La4AgAl [P4/mmm], (110) surface plane, 10.9 Å film by DFT (LDA) (remark: doubtful: it includes the strain energy of another functional's geometry) → surface energy γ 0.90 J/m²